Calculated properties

We ran vdW-DF-cx on a neutral Se-on-W antisite (Se_{W}) in WVS2Se2 [P3m1] (24-site supercell, all Δμ = 0 relative to the elemental phases) (remark: doubtful: it includes the strain energy of another functional's geometry) and found that its defect formation enthalpy ΔH_f is 5.4 eV. We ran PET-OMat-S (machine-learned potential) on a neutral missing Si atom (v_{Si}) (site 2 of 2) in ordered Hf0.5Zr0.5SiO4 [I-4m2] (36-site supercell, all Δμ = 0 relative to the elemental phases) and found that its defect formation enthalpy ΔH_f is 14.6 eV. When a neutral C vacancy (site 2 of 6) in TiSiC2 [P3m1] (36-atom cell, from the pure elements) is calculated with PBEsol (remark: doubtful), the defect formation enthalpy ΔH_f is 0.8 eV. When neutral interstitial O (O_{i}) in wurtzite CdTe (36-atom supercell, Te-rich conditions) is calculated with PBEsol, the defect formation enthalpy ΔH_f is -0.3 eV. When a neutral Se-on-Te antisite (Se_{Te}) (next to 1 Cd and 3 Hg) in CdHg2SeTe2 [P3m1] (24-site supercell, all Δμ = 0 relative to the elemental phases) is calculated with PBE, the defect formation enthalpy ΔH_f is -0.1 eV. When the neutral Co self-interstitial (Co_{i}) in double perovskite Ba2CoWO6 (30-site supercell, all Δμ = 0 relative to the elemental phases) is calculated with r²SCAN+rVV10 (remark: doubtful: it includes the strain energy of another functional's geometry), the defect formation enthalpy ΔH_f is 4.3 eV. We ran PBE on neutral interstitial O (O_{i}) in alpha-Al2S3 [P6_1] (30-atom supercell, Al-rich conditions) and found that its defect formation enthalpy ΔH_f is -1.4 eV. We ran optB88-vdW on a neutral B interstitial in TiZr2N3 [P-3m1] (24-atom cell, from the pure elements) (remark: doubtful: it includes the strain energy of another functional's geometry) and found that its defect formation enthalpy ΔH_f is 4.3 eV.